Se vacancy near the interface of amorphous HfO2 on monolayer WSe2, within 1L WSe2, 1.6 Å away from interface no. 1 / TASK (remark: one site in one model; the same calculation in HSE06 missed its lab check) / (0/-1) charge transition level above the VBM of monolayer WSe2 1.14 eV